DFT results

NiGe2 (Cmce) | DFT (r2SCAN) | stiffness matrix element C11 211 GPa | stiffness matrix element C12 70.3 GPa | stiffness matrix element C13 70.1 GPa | stiffness matrix element C22 231 GPa | stiffness matrix element C23 82.5 GPa | stiffness matrix element C33 234 GPa